## Ta in place of Hf paired with N in place of O at the 180° domain wall on (010) in polar orthorhombic (Pca21) HfO2, with the tetragonal pattern kept and the polar layers in register, charge 0, defect at (0, 0, 0) and (0.25, -0.25, 0.25) of the non-polar parent's cell, 3-fold O site, one defect per 53 Å² of wall
r2SCAN+rVV10 results
distance from N to its nearest bonded neighbour in the preferred domain: 1.91 angstrom
N Bader charge in the more stable domain: -1.61 e